## a single Co adatom on Mo(110) under 1.5% of biaxial compression
r²SCAN+rVV10 results
remark: functionals disagree on its spin
nearest-neighbor Mo distance at the saddle point of the minimum-barrier hop: 2.41 Å
adatom height at the transition state of the easiest hop, relative to the clean surface's outermost atom: 1.95 Å
q_Bader(TS), lowest-barrier hop: -0.14 e
unsigned Hirshfeld spin moment of the adatom in the transition state for the easiest hop: 2.03 Bohr magnetons